DFT results

crystal & space group & functional & remark & relative energy vs. the R3c polymorph [meV atom⁻¹] \\
\hline
paraelectric NbLiO$_3$ & - & DFT-LDA & doubtful: it includes the strain energy of another functional's geometry & 25.47 \\
tetragonal TaLiO$_3$ & P4/mbm & rev-vdW-DF2 & doubtful: it includes the strain energy of another functional's geometry & 90.59 \\
orthorhombic ZnGeO$_3$ & Pnma & SevenNet-0 (machine-learned potential) & - & 26.92 \\